Calculations on Bi on Ge's site next to a vacancy of Ge in diamond-cubic Ge [Fd-3m] (at the measured lattice, charge -2, spin 1/2, about Cs symmetry, nucleus: Bi with 4 Ge at 2.73 to 3.20 Å, part of the defect, 3.29 Å from the atom with the most spin) with PBEsol on HSE06 geometries (remark: probably depends on the cell's size; sensitive to the k-mesh; the isotropic part lacks core polarization) yield an isotropic ²⁰⁹Bi hyperfine coupling a of -32.1 MHz and a b for ²⁰⁹Bi (A∥ = a + 2b) of -1.17 MHz.
Calculations on the Bi_Si-Zn_Si complex in diamond cubic Si (charge 0, spin 1/2, about Cs symmetry, nucleus: Bi with 3 Si at 2.61 to 2.63 Å and 1 Zn at 2.66 Å, part of the defect, 3.82 Å from the atom with the most spin) with PBEsol on HSE06 geometries (remark: probably depends on the cell's size; rough, as it's sensitive to the k-mesh; the isotropic part lacks core polarization) yield an isotropic ²⁰⁹Bi hyperfine coupling a of -51.9 MHz and a b for ²⁰⁹Bi (A∥ = a + 2b) of 12.3 MHz.